Calculated properties

When tetragonal Ca₂Au₃InGa₄ in P4̄m2, #115 is calculated with PET-OMat-S (machine-learned potential), the atomic volume is 21.5 A^3/atom.
When orthorhombic Sc₄Zn₆SiGe in Fmm2, #42 is calculated with vdW-DF3-opt2 (remark: doubtful: the cell and its end members may not have kept one structure), the ΔH_mix relative to Sc₂Zn₃Si (Fmmm) and Sc₂Zn₃Ge (Fmmm) is 0.018 meV per atom.
We ran MACE-MPA-0 (machine-learned potential) on a neutral C vacancy (site 2 of 3) in Ti6C5F in C2/m (36-atom cell, from the pure elements) and found that its E_form is 1.78 eV.
We ran MVS on B2CS in I-42d and found that its calculated lowest direct band-gap energy E_dir is 1.743 eV.